Simulation summary

Q: What does GW (G0W0@r²SCAN) give for GeClI in Pnma, no. 62?
A: The theoretical Eg^dir is 3.718 eV.

Q: What does r²SCAN give for MoNi5 in Cmmm, no. 65?
A: The formation energy per atom is 0.0 eV/atom.

Task: estimate the DFT-LDA result for Rb2MgCdF6 in Fm-3m, no. 225.
Answer: formation energy per atom -3.1 eV/atom

Q: What does SOGGA give for CaZn2AlGa in F222?
A: The theoretical band gap is 0.0 eV.

Task: estimate the SevenNet-l3i5 (machine-learned potential) result for Co4Ti3Fe in Im-3m, no. 229.
Answer: incompressibility 169 GPa

Q: What does GFN1-xTB (tight binding) give for AlP (aluminum monophosphide) in P42/mnm, no. 136?
A: The lowest ω_opt(Γ) (< 0 if imaginary) is 46.88 cm-1.

Task: estimate the BLYP result for Zr2AlN in R-3m.
Answer: density of states within about 0.2 eV of the Fermi energy 0.397 states/eV per atom and average vF 4.321 10⁵ m/s

Task: estimate the optB86b-vdW result for Al2C in P-3m1, no. 164 (at the lattice parameters of Al2B).
Answer: density of states within about 0.2 eV of the Fermi energy 0.394 states/eV per atom

Q: What does TM give for InGaNSb in Pm, no. 6 (at the lattice parameters of InGaNAs)?
A: The density of states within about 0.2 eV of the Fermi energy is 0.316 states/eV per atom.

Task: estimate the r²SCAN result for Y2AuAg3 in P4mm.
Answer: density ρ 9.143 g/cm³, average nearest-neighbour interatomic distance 2.991 Å, lattice parameter a 3.726 Å, unit-cell edge length c 9.136 Å and ⟨d⟩ from the Y site to its 10 NNs 3.048 Å

Q: What does GGA-PBEsol give for CoCN2 (cobalt cyanamide) in P63/mmc, no. 194?
A: The density ρ is 4.803 g/cm³, the average nearest-neighbour interatomic distance is 1.430 Å, the lattice parameter a is 2.937 Å, the unit-cell edge length c is 9.162 Å and the ⟨d⟩ from the Co site to its 6 NNs is 1.993 Å.

Q: What does SevenNet-0 (machine-learned potential) give for LiCd2GaTe4 in I-42m, no. 121?
A: The formation energy per atom is -0.6 eV/atom.